Calculated properties

CuAu-I InAlAs2 | HSE06 | theoretical band gap: 1.46 eV
orthorhombic Lu2HfS5 (No. 63) | HSE06 | theoretical band gap: 2.75 eV